Calculated properties

O<sub>4</sub>SnW [No. 109], neutral W vacancy (VW), supercell size: 24 atoms, reference: pure elements | PBEsol | ΔE<sub>f</sub> 1.8 eV